1. AuBiO₂ (C2/m): SevenNet-l3i5 (machine-learned potential) G_Hill 14.37 GPa, E_VRH 38.64 GPa, VRH Poisson's ratio 0.344, polycrystalline longitudinal elastic wave velocity vl 2.503 km/s, vt (polycrystal) 1.220 km/s, Debye temperature from elastic constants 153.4 K
2. Sc2Zn5Ga (Amm2): MACE-MPA-0 (machine-learned potential) G_Hill 17.61 GPa, E_VRH 48.74 GPa, VRH Poisson's ratio 0.384, polycrystalline longitudinal elastic wave velocity vl 3.918 km/s, vt (polycrystal) 1.700 km/s, Debye temperature from elastic constants 224.2 K
3. TiV₂Ge₂ (P4/mbm): PET-MAD-S 1.6 (machine-learned potential) G_Hill 83.78 GPa, E_VRH 210.4 GPa, C11 251.5 GPa, C12 111.2 GPa, C13 84.39 GPa, C33 231.8 GPa
4. V₂W₄C₃N₃ (P3m1), keeping the Nb₂W₄C₃N₃ lattice: PET-OMat-S (machine-learned potential) G_Hill 166.8 GPa, E_VRH 409.7 GPa, C11 509.6 GPa, C12 128.4 GPa, C13 98.86 GPa, C33 592.1 GPa
5. In₂Al₄As₅Sb (P3m1): r²SCAN G_Hill 35.73 GPa, E_VRH 90.60 GPa, C11 116.1 GPa, C12 44.19 GPa, C13 31.44 GPa
6. Pd₃Si₄ (R3̄m): PET-MAD-S 1.6 (machine-learned potential) G_Hill 49.34 GPa, E_VRH 132.8 GPa, C11 191.3 GPa, C12 113.3 GPa, C13 114.9 GPa, C33 232.7 GPa
7. CoPtF6 (P-31c): MACE-MPA-0 (machine-learned potential) G_Hill 24.51 GPa, E_VRH 62.66 GPa, C11 70.87 GPa, C12 27.49 GPa, C13 36.63 GPa, C33 84.65 GPa
8. TaRuCoCu (Pmmm): MACE-MPA-0 (machine-learned potential) G_Hill 91.60 GPa, E_VRH 244.6 GPa, VRH Poisson's ratio 0.335, polycrystalline longitudinal elastic wave velocity vl 5.426 km/s, vt (polycrystal) 2.703 km/s, Debye temperature from elastic constants 380.2 K
9. barium selenide (P6₃/mmc): r²SCAN G_Hill 20.13 GPa, E_VRH 51.19 GPa, C11 57.68 GPa, C12 27.59 GPa, C13 20.07 GPa
10. PtCoAl (C2/m): MACE-MPA-0 (machine-learned potential) G_Hill 62.29 GPa, E_VRH 168.6 GPa, VRH Poisson's ratio 0.354, polycrystalline longitudinal elastic wave velocity vl 4.861 km/s, vt (polycrystal) 2.313 km/s, Debye temperature from elastic constants 326.4 K
11. PdH2 (Fm-3m): HSE G_Hill 25.82 GPa, E_VRH 73.65 GPa, VRH Poisson's ratio 0.426, polycrystalline longitudinal elastic wave velocity vl 4.909 km/s, vt (polycrystal) 1.759 km/s, Debye temperature from elastic constants 308.2 K
12. NiAuZn10 (Imm2): PET-OMat-S (machine-learned potential) G_Hill 35.87 GPa, E_VRH 95.38 GPa, VRH Poisson's ratio 0.330, polycrystalline longitudinal elastic wave velocity vl 4.017 km/s, vt (polycrystal) 2.026 km/s, Debye temperature from elastic constants 278.0 K
13. Y₂S₂Se (Immm), keeping the Bi₂S₂Se lattice: GGA-PBEsol G_Hill 24.32 GPa, E_VRH 59.42 GPa, VRH Poisson's ratio 0.222, polycrystalline longitudinal elastic wave velocity vl 4.331 km/s, vt (polycrystal) 2.589 km/s, Debye temperature from elastic constants 276.4 K
14. Ca2Fe2Sn2C (C2/m): PET-OMat-S (machine-learned potential) G_Hill 31.71 GPa, E_VRH 81.00 GPa, VRH Poisson's ratio 0.277, polycrystalline longitudinal elastic wave velocity vl 4.420 km/s, vt (polycrystal) 2.453 km/s, Debye temperature from elastic constants 300.3 K
15. Sn₆H₁₂N₃OP (R3m): MACE-MPA-0+D3(BJ) (machine-learned potential) G_Hill 5.58 GPa, E_VRH 14.74 GPa, C11 23.98 GPa, C12 10.90 GPa, C13 8.35 GPa, C33 20.67 GPa
16. CaFeSb₂O₆ (R3): PET-OMat-S (machine-learned potential) G_Hill 35.37 GPa, E_VRH 90.85 GPa, C11 167.8 GPa, C12 84.87 GPa, C13 45.80 GPa, C33 59.06 GPa